Calculated properties

HSE06+D3 run on monoclinic NbSI2 in C2 finished: mean distance from the I site to its 2 nearest neighbours = 2.820 Å
DFT-PBEsol run on Nb3B2 in P4/mbm, +1.2% biaxial strain in the (001) plane finished: volume = 12.6 Å³/atom
sX-LDA run on FrRb2TaTe4 in P-42m, P222 order with 67% unlike pairs (remark: doubtful: it includes the strain energy of another functional's geometry) finished: energy relative to the I-42m order = 8.460 meV/atom
PET-OMat-S (machine-learned potential) run on cubic SrPtGa in P213 finished: longitudinal speed of sound in a polycrystal = 3.123 km/s, transverse speed of sound in a polycrystal = 1.322 km/s, elastic Debye temperature = 150.8 K
SG4 run on orthorhombic titanium monosilicide in Cmmm, +0.5% uniaxial strain along [001] finished: volume = 14.1 Å³/atom
DFT-HSE06 run on Sc2TiN3 in Cmmm (remark: doubtful: it includes the strain energy of another functional's geometry) finished: energy of formation = -1.98 eV/atom
DFT-r2SCAN run on monoclinic ferric vanadate in C2/m (remark: not the ground state) finished: density = 4.064 g/cm³, mean distance to the nearest neighbour = 1.793 Å, lattice constant a = 12.09 Å, lattice constant b = 3.656 Å, lattice constant c = 6.603 Å, β of the conventional cell = 107.0 °; vs experiment: FeVO4 (phase not stated): density = 3.65 g/cm³ (crystalline phase)
DFT-PBEsol run on tetragonal CsMg2Cd2As3 in P4mm (remark: doubtful) finished: mean electron mass = 0.26 m_e
DFT-r2SCAN run on triclinic W2Mo8AlNi in P-1 finished: volume = 15.2 Å³/atom
DFT-r2SCAN run on hexagonal PtAu5 in P-62m, -2% uniaxial strain along [1-100] finished: lattice constant a = 4.902 Å, lattice constant c = 4.859 Å, density = 19.10 g/cm³, mean distance to the nearest neighbour = 2.799 Å, shortest distance from Au to its first shell of neighbours = 2.771 Å, longest distance from Au to its first shell of neighbours = 2.946 Å
MACE-MPA-0 (machine-learned potential) run on cubic Pb3MgO in Pm-3m finished: lowest optical phonon at the zone centre (negative if imaginary) = -156.5 cm⁻¹
DFT-r2SCAN run on GeSi7C2 in Imm2, +0.75% shear strain between [010] and [001] finished: mean distance to the nearest neighbour = 2.081 Å, shortest distance from Ge to its first shell of neighbours = 2.306 Å, longest distance from Ge to its first shell of neighbours = 2.325 Å
N12 run on orthorhombic Ca2Co2Cu in Immm, spins parallel finished: density of states within about 0.4 eV of the Fermi level = 1.022 states/eV per atom, spin polarisation near the Fermi level = -36.30 %, largest spin moment on one atom = 0.896 μB
DFT-PBEsol run on Li2ScGaSe2Te2 in P1 finished: hole mass (harmonic mean over directions) = 0.614 m_e
DFT-r2SCAN run on tetragonal Ca2Li4Zn3Ga in P-4m2 finished: energy of formation = -0.13 eV/atom
DFT-PBEsol run on triclinic CuGe2O5 in P-1 finished: energy of formation = -1.42 eV/atom
r²SCAN+D3(BJ) run on tetragonal xenon tetrafluoride in I4/m, +1.5% shear strain between [001] and [110] finished: energy relative to the unstrained cell = 0.058 meV/atom, shear stress = 0.081 GPa
BEEF-vdW run on monoclinic Hf6P3Se4S2 in C2/m finished: density of states within about 0.4 eV of the Fermi level = 0.284 states/eV per atom
PBEsol+SOC run on orthorhombic LiCoCl3 in Cmc21, spins ferromagnetic finished: net moment = 0.60 μB/atom
WC run on tetragonal Sr2RhZnN in P4/mmm finished: elastic constant C33 = 304.3 GPa, elastic constant C44 = 34.63 GPa, Poisson's ratio (Hill average) = 0.286, longitudinal speed of sound in a polycrystal = 4.926 km/s, transverse speed of sound in a polycrystal = 2.699 km/s, elastic Debye temperature = 324.7 K
DFT-HSE06 run on trigonal ZrTi2Pt3Si3 in P3m1 finished: lattice constant a = 4.187 Å, lattice constant c = 10.29 Å, density = 9.098 g/cm³, mean distance to the nearest neighbour = 2.527 Å, shortest distance from Ti to its first shell of neighbours = 2.502 Å, longest distance from Ti to its first shell of neighbours = 2.560 Å
DFT-r2SCAN run on tetragonal Sc4In3N7 in I4/mmm, at 12 GPa finished: change in volume = -5.205 %
DFT-PBEsol run on orthorhombic TiCoPtAl in Pmma finished: volume = 13.6 Å³/atom
DFT-HSE06 run on orthorhombic NbCuAl in Imma, on the lattice of ZrCuAl finished: elastic Debye temperature = 430.1 K
DFT-PBEsol run on La4ZrN5 in I4/m finished: elastic constant C33 = 235.2 GPa, elastic constant C44 = 72.06 GPa, Poisson's ratio (Hill average) = 0.276, longitudinal speed of sound in a polycrystal = 5.826 km/s, transverse speed of sound in a polycrystal = 3.242 km/s, elastic Debye temperature = 422.1 K
DFT-HSE06 run on monoclinic LiSeAsS in Cm, +1% biaxial strain in the (100) plane finished: calculated band gap = 0.94 eV
MS-PBEl run on orthorhombic NiCuAl2 in Imm2 finished: volume = 12.8 Å³/atom
DFT-r2SCAN run on monoclinic Sr2GeO2Te2 in C2/m finished: hole mass (harmonic mean over directions) = 0.379 m_e
DFT-r2SCAN run on monoclinic Li2CrF4 in C2/m finished: energy of formation = -2.88 eV/atom
PET-OMat-S (machine-learned potential) run on Hf2TiNb3C2 in P3m1 (remark: without LO-TO splitting) finished: top optical phonon = 587 cm-1
RPA@PBEsol run on hexagonal close-packed rhodium metal (remark: doubtful: it includes the strain energy of another functional's geometry) finished: energy relative to the fcc structure = 69.72 meV/atom
LAK run on rhombohedral Ge6Si3C in R3m, +2.4% biaxial strain in the (0001) plane finished: density of states within about 0.2 eV of the Fermi level = 0.056 states/eV per atom